DFT results

Crystal  Symmetry  Case  Theory  Result
YPd₅Al₂  I4/mmm, No. 139  (100)-oriented surface, film thickness 4.1 Å  HSE06  theoretical band gap 0.00 eV
U4Ir4GaSn  P4/m  -  PBEsol  density 16.18 g/cc; avg. NN distance rNN 2.741 Å; lattice parameter along the a axis 7.464 Å; c lattice constant 3.518 Å; average distance from Sn to its 14 nearest neighbors 3.251 Å; average distance from Ga to its 14 nearest neighbors 3.163 Å